compound	system	method	remark	specific resistance added to the clean boundary's [fΩ m²]	specific resistance [fΩ m²]	mean electron reflection probability [%]	Landauer conductance per area [×10¹⁵ S/m²]
carbon in the core of the Σ = 19 (116)[1-10] symmetric tilt CSL boundary in bcc molybdenum	solute in interstitial positions, 1.63 per nm² of boundary area	PBEsol + Landauer transport	the same calculation in r2SCAN missed its lab check on pure metals' clean boundaries; may not be converged	-0.088	0.732	48.2	0.6588
Ru at the Σ11 (113)[1-10] STGB in fcc Cu	replacing Cu, 4.72 solute atoms per nm²	PBEsol + Landauer transport	the same calculation in r2SCAN missed its lab check on pure metals' clean boundaries; the solute hardly binds there; the solute's site lies off the boundary plane; may not be converged	0.543	0.608	40.9	0.6718
Sn-decorated (10-12)[1-210] symmetric tilt grain boundary in hcp Ru	replacing Ru, 2.92 solute atoms per nm²	LAK + Landauer transport	the same calculation in r2SCAN missed its lab check on pure metals' clean boundaries; may not be converged	0.104	0.654	53.3	0.8149